Calculations on Sc3AlN4 (C2/m) with PBEsol yield an average nearest-neighbor distance at the 6-coordinate Al site of 2.135 Å. With PBEsol, we obtain for AlSc2GaN4 (C2/m) an average nearest-neighbor distance at the 6-coordinate Al site of 2.095 Å. With r2SCAN, we obtain for LuAlSi2O7 (C2/c) an average nearest-neighbor distance at the 6-coordinate Al site of 2.051 Å. With PBE, we obtain for LuAlTa2O8 (P2) an average nearest-neighbor distance at the 6-coordinate Al site of 1.982 Å. Calculations on Nb3AlC2N2 (Cm) with PBEsol yield an average nearest-neighbor distance at the 6-coordinate Al site of 2.176 Å. With LDA, we obtain for Y6ScAlN8 (C2/m) an average nearest-neighbor distance at the 6-coordinate Al site of 2.235 Å. Calculations on YSc6AlN8 (Pm) with LDA yield an average nearest-neighbor distance at the 6-coordinate Al site of 2.176 Å. With PBEsol, we obtain for Al5InN6 (C2/m) an average nearest-neighbor distance at the 6-coordinate Al site of 2.065 Å. Calculations on AlInN2 (C2/m) with PBEsol yield an average nearest-neighbor distance at the 6-coordinate Al site of 2.134 Å. Calculations on AlTaO4 (P2/c) with PBEsol yield an average nearest-neighbor distance at the 6-coordinate Al site of 1.918 Å.